Compound, Symmetry, experiment, Method, Remark, Formation energy per atom [eV/atom]
rhombohedral CsNaF₂, "R-3m, no. 166", -, SevenNet-0+D3(BJ) (machine-learned potential), -, -2.64
orthorhombic Ta₄VFe₅B₅, "Pmmn, no. 59", -, DFT-PBE, -, -0.58
tetragonal MnRuPtCo, "P4mm, no. 99", -, DFT-PBE, not the ground state, 0.00
Al2CS, P3m1, -, PET-OMAD-S (machine-learned potential), -, -0.45
Hf3TiO8, Cmmm, -, DFT-PBE, -, -3.20
cubic AgTl₂CrF₆, "Fm-3m, no. 225", -, PBE+U, -, -2.33
orthorhombic gallium antimonide, "Pmmn, no. 59", GaSb (F-43m): formation enthalpy -41.8 kJ/mol (298 K), DFT (LDA), doubtful: it includes the strain energy of another functional's geometry, 0.06
cubic WSeO₆, "Fm-3m, no. 225", -, DFT-PBEsol, -, -1.17